DFT results

amorphous form of InGaZnO4, Zn atom (bonded to 5 O; 2.47 Å from the defect) at interstitial H (charge -1; as a hydroxyl; nearest metals Zn at 2.5 Å, Zn at 2.5 Å, Ga at 2.7 Å, In at 2.9 Å and Ga at 3.0 Å)
functional: r²SCAN
remark: such values missed their lab check; a learned potential made the glass; it may ionize in a larger cell; metals trap two of the electrons, and in HSE06 such forms are almost never as stable as charge +1
zinc-67 quadrupolar coupling C_Q: -30.5 MHz
electric field gradient asymmetry parameter: 0.48